tetragonal YLiO<sub>2</sub> in P4/nmm, tetragonal by r2SCAN meta-GGA → shear modulus 35 GPa, Young's modulus 96 GPa
rhombohedral EuPrTe<sub>2</sub> in R-3m, rhombohedral by r2SCAN+rVV10 → density 6.87 g/cm³, energy above competing phases -2 meV/atom, states at Fermi level 0.45 per eV per atom
LiCdCl3 in C2/m by r2SCAN meta-GGA → density 3.31 g/cm³, energy above competing phases 27 meV/atom, cohesive energy 2.94 eV/atom
cubic GaCo<sub>5</sub>S<sub>8</sub> in F-43m, cubic by r2SCAN meta-GGA → largest atomic moment 1.79 μB
(10-11) hexagonal CaOHCl surface in P6<sub>3</sub>mc, hexagonal by r2SCAN+rVV10 (remark: perhaps lowered by a distortion) → surface energy 0.70 J/m2
Mn2GeS4 in Pnma by r2SCAN meta-GGA → shear modulus 30 GPa, Young's modulus 77 GPa
(01-12) rhombohedral Pb<sub>3</sub>Rh<sub>2</sub> surface in R-3c, rhombohedral by r2SCAN meta-GGA → surface energy 0.66 J/m2
gamma-CuI in F-43m, cubic by r2SCANh → calculated band gap 2.45 eV; vs experimental value: band gap = 3.0 eV (approximate)
Hf6Co7Al16 in Fm-3m by r2SCAN+DMFT at 600 K with a fixed double counting, paramagnetic → paramagnet's gap by DMFT 0.0 eV, mass enhancement by DMFT 1.16, largest instantaneous local moment along one axis by DMFT 1.33 μB, paramagnet's largest lasting local moment along one axis by DMFT 0.19 μB
orthorhombic GaNi<sub>2</sub>Gd in Pmma, orthorhombic by r2SCAN meta-GGA → shear modulus 49 GPa, Young's modulus 127 GPa
tetragonal Ni<sub>4</sub>CaP<sub>3</sub> in P4/mmm, tetragonal by r2SCAN meta-GGA → bulk modulus 146 GPa
trigonal Zn<sub>2</sub>Ir<sub>3</sub>Si in P-3m1, trigonal by derived from r2SCAN and from the RPA on formation and cohesion (on r2SCAN's orbitals) → disagreement between the RPA's formation energy and the functional's 0.03 eV per atom
La3RuSi3 in C2/m by r2SCAN meta-GGA → bulk modulus 69 GPa
KBaPS4 in Pnma by diffusion Monte Carlo on cohesion (with LDA's fixed nodes, against r2SCAN) → correction by diffusion Monte Carlo to the cohesive energy -0.03 eV per atom
CaCrF5 in C2/c, (10-2) surface by r2SCAN meta-GGA → surface energy 0.64 J/m2
ScCu3Ga2 in P63/mmc by r2SCAN meta-GGA → formation energy -0.32 eV/atom